{"formula": "2H-molybdenum(IV) telluride", "xc": "hybrid DFT (HSE06)", "assured electron density-of-states effective mass (HSE06) [mₑ]": 1.73}